formula, symmetry, method, remark, result
CrTiIrO6, P42nm, r2SCAN+U, -, average Bader volume of Cr 7.4 Å^3; average Bader volume of Ti 6.8 Å^3; average Bader volume of Ir 11.4 Å^3; average Bader volume of O 11.3 Å^3
copper tantalum niobium telluride (CuTaNbTe4), #6, r2SCAN, "metallic, and in good metals electrons carry most of the heat", K/G 1.89; vl 3.62 km/s; S-wave velocity VS 2.02 km/s; Debye-averaged speed of sound 2.24 km/s; θD 229 K; κ_min 0.50 W/(m·K)
C6H7BrO4, #2, r2SCAN+rVV10, -, electron DOS mass mde 5.8 mₑ; Nc at 300 K 3.5e+20 cm^-3; CB1–CB2 separation 0.08 eV; effective mass (holes) 7.8 mₑ; hole density-of-states effective mass 8.3 mₑ; NV (300 K) 6e+20 cm^-3
La-Mg-Zn-In compound LaMgZnIn, #216, r2SCAN, -, average volume per atom 24.5 A^3/atom
La-Pd-Sn compound La3Pd12Sn, #123, r2SCAN, -, intraband plasma frequency 3.25 eV; rms band velocity at the Fermi level 5.61 ×10⁵ m/s; product of electrical resistivity ρ and carrier mean free path λ 27.7 ×10⁻¹⁶ Ω m²; minimum plasma frequency 2.73 eV; maximum plasma frequency 3.48 eV; best-axis ρλ 24.1 ×10⁻¹⁶ Ω m²
Sr3Ag2Fe2O5S2, #139, r2SCAN, -, mean combined spin moment of each Fe atom and the polarization it induces 4.8 μB
C2H12F6N6Zr, #2, r2SCAN+rVV10, -, formation energy -1.28 eV/atom
KYSiSe4, #4, r2SCAN+rVV10, -, formation energy -1.43 eV/atom
ThV2O6, C2/m, r2SCAN+U, -, magnetic moment per atom 0.22 Bohr magnetons per atom
lanthanum nickel rhodium germanide (La2Ni3RhGe4), #115, r2SCAN, -, La-5d N(EF) per eV per La atom 0.63; La-4f N(EF) per eV per La atom 0.074; Ni-3d N(EF) per eV per Ni atom 0.48; Rh-4d N(EF) per eV per Rh atom 0.67; Ge-4s N(EF) per eV per Ge atom 0.036; Ge-4p N(EF) per eV per Ge atom 0.34
copper zirconium selenide (Cu2ZrSe3), #12, r2SCAN, -, 11 component of the elastic stiffness tensor in Voigt notation 103 GPa; 12 component of the elastic stiffness tensor in Voigt notation 34.4 GPa; 13 component of the elastic stiffness tensor in Voigt notation 34.5 GPa; 22 component of the elastic stiffness tensor in Voigt notation 113 GPa; 23 component of the elastic stiffness tensor in Voigt notation 34.9 GPa; 33 component of the elastic stiffness tensor in Voigt notation 73.8 GPa
Ba-Mg-Pt-In compound Ba2MgPt4In3, #115, r2SCAN, -, density of electronic states at εF 0.47 per eV per atom
Hf-Fe-Pd compound Hf4Fe3Pd, #47, r2SCAN, -, intraband plasma frequency 4.84 eV; rms band velocity at the Fermi level 5.38 ×10⁵ m/s; product of electrical resistivity ρ and carrier mean free path λ 12.1 ×10⁻¹⁶ Ω m²; minimum plasma frequency 4.62 eV; maximum plasma frequency 4.95 eV; best-axis ρλ 11.3 ×10⁻¹⁶ Ω m²
MgMnNi4, F-43m, r2SCAN, -, nearest-neighbour Ni–Ni distance 2.36 Å; shortest Mg–Ni distance 2.77 Å; shortest Mn–Ni distance 2.77 Å
ordered RhSn0.5Ge0.5, #14, r2SCAN, -, Rh-4d N(EF) per eV per Rh atom 0.43; Sn-5s N(EF) per eV per Sn atom 0.052; Sn-5p N(EF) per eV per Sn atom 0.34; Ge-4s N(EF) per eV per Ge atom 0.051; Ge-4p N(EF) per eV per Ge atom 0.32
ordered ScMg0.5Zn1.5, #164, r2SCAN, -, reflectivity (450 nm) 46 %; reflectivity (550 nm) 46 %; reflectivity (633 nm) 47 %; reflectivity (650 nm) 47 %
Ti-V-Mn-Co compound TiVMnCo, #99, r2SCAN, -, reflectivity (450 nm) 60 %; reflectivity (550 nm) 60 %; reflectivity (633 nm) 60 %; reflectivity (650 nm) 59 %
B1 AmN, -, r2SCAN, -, magnetic moment per atom 3.00 Bohr magnetons per atom
C12H18F4O6, #18, r2SCAN+rVV10, -, mean net atomic charge of C from Bader analysis 0.65 e; mean net atomic charge of H from Bader analysis 0.11 e; mean net atomic charge of O from Bader analysis -1.19 e; mean net atomic charge of F from Bader analysis -0.68 e
Rb3Li2F5, I4/mmm, r2SCAN, -, mean net atomic charge of Rb from Bader analysis 0.88 e; mean net atomic charge of Li from Bader analysis 0.91 e; mean net atomic charge of F from Bader analysis -0.89 e
cesium copper titanium fluoride (Cs2Cu3TiF12), #14, r2SCAN+U, -, F 2p PDOS per atom integrated over occupied states 5.7; occupied F 2p band center relative to the valence band maximum -2.81 eV
erbium chromium oxide (ErCrO4), #98, r2SCAN+U, -, ab-plane hole mass 8.7 mₑ; effective mass of holes in the c direction 2.6 mₑ
PrOsH5, Cmcm, r2SCAN shifted to the HSE06 gap, -, index of refraction for a-polarized light (589 nm) 2.76; b-axis refractive index at 589 nm 2.74; c-axis refractive index at 589 nm 3.25
K2InCl5·H2O, Pnma, HSE06, -, calculated minimum direct band gap 5.08 eV; calculated E_gap with SO coupling 5.08 eV